Calculated properties

At the HSE06-D3(BJ)//r2SCAN+rVV10 level, the reaction O-Sb(OEt)2* + H2O → O-Sb(OH)(OEt)* + EtOH (co-reactant's ligand exchange; following O-H* + Sb(OEt)3 → O-Sb(OEt)2* + EtOH; the grafted Sb is bonded to one O of the surface) on α-cristobalite SiO2(101) with 4.9 single Si-OH groups per nm² (1.63 nm² supercell) (remark: r2SCAN+rVV10 missed its lab check on barriers) shows an activation barrier (from the adsorbed state) of 1.02 eV, a transition-state energy (relative to the separated reactants) of 0.25 eV, a reverse barrier (from the adsorbed products) of 0.05 eV and an overall barrier (largest rise from any state to a later one, desorption included) of 1.04 eV. At the r2SCAN+rVV10 level, the etch step (*Ge)(*GeF)GeF2 + Br(g) → (*Ge)GeBrF2 + *GeF• (Br• breaking the Ge-Ge chain bond; once the site has reacted with 1 F2) on Ge(110) capped by a monolayer of F, one on each topmost Ge (1.36 nm² supercell) (remark: this method missed its lab check on barriers; no saddle was found; semilocal DFT tends to lower or remove radicals' barriers) shows an activation barrier (from the start of the path) of 0.00 eV.